[GGA-PBEsol] MoRu [P-6m2, #187], (0001) biaxial strain, ε_∥ = +1.6%: DOS near E_F (about ±0.4 eV) = 0.995 states/eV per atom